Calculated properties

Q: What does PET-MAD-S 1.6 (machine-learned potential) give for ordered Hg0.4Zn0.6Se0.1S0.1Te0.8 (space group Cm, #8)?
A: The transverse sound velocity vt of the polycrystalline aggregate is 1.698 km/s and the θD from the mean sound velocity is 182.9 K.

Task: estimate the SOGGA11 result for Cd substituting for Fe (next to 8 Fe) in Fe3Al (space group Fm-3m) (1 in 24) (remark: doubtful: it includes the strain energy of another functional's geometry).
Answer: substitution energy 1.9 eV

Task: estimate the r2SCAN meta-GGA result for Pb3Cd2S5 (space group C2/m, #12).
Answer: mean atomic volume 24 A^3/atom

In the lab, undoped MgGeP2 (sphalerite, F-43m) shows a band gap of 2.0 eV.
Task: estimate the B3PW91 result for Bi replacing P in magnesium germanium diphosphide (space group I-42d, #122) (5% Bi doping).
Answer: theoretical widest DOS gap near the Fermi level EF 2.330 eV and theoretical E_gap (HOMO-LUMO) 2.330 eV

Q: What does HSEsol give for a neutral Y vacancy defect (site 1 of 2) in ordered YIn0.5Al0.5N2 (space group Pm, #6) (supercell size: 32 atoms) (remark: doubtful)?
A: The theoretical widest DOS gap near the Fermi level EF is 0.802 eV.

Q: What does HSE06 hybrid DFT give for the (111) face of La2NiGa6 (space group Fm-3m, #225) (10.2 Å thick film)?
A: The theoretical VBM–CBM gap is 0.0 eV.

Task: estimate the r2SCAN+D3(BJ) result for a neutral Si-on-Ge antisite in LaIrGe2Si (space group I4mm) (25-atom cell, from the pure elements).
Answer: defect formation enthalpy ΔHf -0.2 eV

Task: estimate the GGA-PBEsol result for the (101) face of Sc5Zn4Al (space group P4/mmm, #123) (6.5 Å thick film).
Answer: γ_surf 1.7 J m-2